Calculated properties

According to GGA-PBEsol, a Bi atom occupying a Si lattice site in β-Si3N4 (charge -1, Bi relaxed off the site, like an interstitial beside a vacancy) (remark: its small supercell probably lowers the symmetry) has a minimum bismuth–nitrogen separation within the combined coordination environment of Bi and its starting site of 2.17 Å, a radial force constant for the shortest Bi–N contact (counting N atoms neighbouring Bi or its unrelaxed site) of 10.2 eV/Å², a bismuth–nitrogen separation (2nd–3rd closest N atoms neighbouring Bi or its initial position) of 2.20 Å, a k_stretch(Bi–N) for the 2nd–3rd nearest N neighbouring Bi or its starting site of 8.7 eV/Å², an interatomic distance between Bi and the 4th nearest of the nitrogen atoms neighboring it or its starting position of 3.66 Å and a k_stretch(Bi–N) for the 4th closest N to Bi among those adjacent to it or to its initial site of -0.7 eV/Å².